{"compound": "CaCr4C4(130) slab", "space_group": "I4/m, #87", "method": "r²SCAN", "work function φ [eV]": 3.57}
{"compound": "Zn2Sn2SbP3", "space_group": "C2", "system": "(110) surface", "method": "r²SCAN", "remark": "may be polar", "specific surface energy [J/m²]": 0.70}
{"compound": "BaCaF4", "space_group": "Cmc21", "method": "AFQMC on cohesion (with the RPA's size correction)", "E_coh (AFQMC) [eV per atom]": 5.322, "proportion of the cohesion energy arising from correlation effects [%]": 24}
{"compound": "RbYO2", "space_group": "R-3m", "method": "HSE", "theoretical band gap Eg [eV]": 5.16}
{"compound": "half-Heusler MgCuBi(100) slab", "space_group": "F-43m, #216", "method": "r²SCAN", "specific surface energy [J/m²]": 0.75}
{"compound": "C49 TiSi2", "method": "r²SCAN", "G [GPa]": 115, "elastic modulus (E) [GPa]": 270, "experiment": "TiSi2 (C49, Cmcm): Young's modulus = 142 GPa (film, wafer curvature); TiSi2 (Fddd): shear modulus = 115 GPa"}
{"compound": "Ta3NiB3(010) slab", "space_group": "Cmcm, #63", "system": "no spin", "method": "r²SCAN", "specific surface energy [J/m²]": 3.53}
{"compound": "Ag3F5", "space_group": "P21/m", "method": "r²SCAN", "net spin moment [μB/atom]": 0.00}